DFT results

Crystal, Symmetry, Functional, Result
CrPt6Cu, "P4/mmm, No. 123", r²SCAN, net spin moment 0.0 μB per atom
Ti3P-type Nb3Si, "P42/n, No. 86", r²SCAN, compression modulus 190 GPa
ScCoNi2Ga4, "R-3m, No. 166", r²SCAN, mean atoms-in-molecules (AIM) charge on Sc 1.54 e; mean atoms-in-molecules (AIM) charge on Co -0.23 e; mean atoms-in-molecules (AIM) charge on Ni -0.52 e; mean atoms-in-molecules (AIM) charge on Ga -0.07 e
Sc6Rh2Al, "Immm, No. 71", r²SCAN, G-modulus 34.2 GPa; Young's modulus 90.2 GPa; Poisson ratio 0.32; crystallographic density D_x 4.48 g/cm3; bulk modulus B 83.2 GPa; universal anisotropy 0.06
W2(PO4)3, "R-3, No. 148", r2SCAN+U, net spin moment 0.0 μB per atom
Nb2WMo8, "C2/m, No. 12", r²SCAN, density of states at the Fermi level 0.48 per eV per atom
HoCo2B2, "I4/mmm, No. 139", r²SCAN, magnitude of the B quadrupole coupling constant 0.979 MHz; B NQR frequency ν_NQR (highest line) 0.489 MHz
Sr2Au2Ga, C2/m, r²SCAN, ρλ product along the least favorable axis 38.0 ×10⁻¹⁶ Ω m²